When AlB3N4 (Imm2) is calculated with GFN1-xTB (tight binding) (remark: doubtful: it relaxed to a cell whose proportions differ from the given one's by over 8%), the m$_{e}$* is 1.22 m_e.
When Si2C3 (I-4m2) (+2.4% uniaxial strain along [001], other dimensions held) is calculated with GFN1-xTB (tight binding), the m$_{e}$* is 0.55 m_e.
When BaF$_{6}$Ti (#148) is calculated with PBEsol (remark: doubtful), the m$_{e}$* is 5.68 m_e.
When Na$_{3}$PS$_{2}$Se$_{2}$ (#4) is calculated with LAK, the m$_{e}$* is 0.57 m_e.
We ran PBEsol on O$_{4}$ScTa (#119) (remark: doubtful) and found that its m$_{e}$* is 0.47 m_e.
When MgO$_{8}$W$_{2}$Zn (#3) is calculated with PBE, the m$_{e}$* is 1.72 m_e.
When Hf$_{2}$O$_{8}$PbSi (#6) (on the lattice of TiHf2SiO8) is calculated with r2SCAN, the m$_{e}$* is 0.60 m_e.
When GaInO$_{3}$ (#148) is calculated with GLLB-SC, the m$_{e}$* is 0.25 m_e.